DFT results

CsKTl₂F₆ in F-43m by PBEsol (remark: doubtful: it includes the strain energy of another functional's geometry) → mixing energy relative to CsTlF₃ and KTlF₃ in the Fm-3m structure 0.132 meV/atom